Simulation summary

PBEsol run on BiCuSeO [P4/nmm] finished: formation energy = -0.71 eV/atom